According to HSE06//r2SCAN+rVV10, a single sodium adatom on the silicon (100)-(2×1) surface with one hydrogen atom bonded to every dimer atom (remark: the same calculation in r2SCAN+rVV10 missed its lab check on barriers; may depend on the cell and k-mesh) has an E_d (hopping, easiest direction) of 0.066 eV and an E_d (hopping, second easiest direction) of 0.305 eV.